First-principles data

| Compound | Symmetry | Theory | Result |
|---|---|---|---|
| RbNpS2 | P6_3/mmc, #194 | r²SCAN+rVV10 | sulfur 3p band centre (filled states only, valence band top at zero) -3.29 eV |
| Sr2GaSiP | P2_1/m, #11 | r²SCAN+rVV10 | phosphorus 3p band centre (filled states only, valence band top at zero) -2.09 eV |
| Sn6Br5Cl7 | Amm2, #38 | r²SCAN+rVV10 | chlorine 3p band centre (filled states only, valence band top at zero) -3.07 eV |
| La2AgSbS5 | Cmc2_1, #36 | DFT-r2SCAN | antimony 5s band centre (filled states only, valence band top at zero) -8.42 eV; 5p orbital population per Sb atom (occupied states) 2.4; 3p orbital population per S atom (occupied states) 4.7; sulfur 3p band centre (filled states only, valence band top at zero) -3.04 eV |
| K3CmAs2S8 | C2/c, #15 | r²SCAN+rVV10 | arsenic 4s band centre (filled states only, valence band top at zero) -12.89 eV; 4p orbital population per As atom (occupied states) 2.7; 3p orbital population per S atom (occupied states) 4.7; sulfur 3p band centre (filled states only, valence band top at zero) -1.92 eV |
| BaIn6Br8 | P-3, #147 | r²SCAN+rVV10 | bromine 4p band centre (filled states only, valence band top at zero) -2.75 eV |
| Pb2PoS | R-3m, #166 | r²SCAN+rVV10 | sulfur 3p band centre (filled states only, valence band top at zero) -2.62 eV |
| TlPmSiS4 | P2_1/m, #11 | r²SCAN+rVV10 | sulfur 3p band centre (filled states only, valence band top at zero) -1.94 eV |